DFT results

Crystal	Space group	Functional	Result
Zr3CBi	Cmmm	r2SCAN	average Zr Bader charge 1.24 e; average C Bader charge -2.29 e; average Bi Bader charge -1.41 e
SbBO3	C2/c, No. 15	r²SCAN+rVV10	average Sb Bader charge 2.03 e; average B Bader charge 2.42 e; average O Bader charge -1.48 e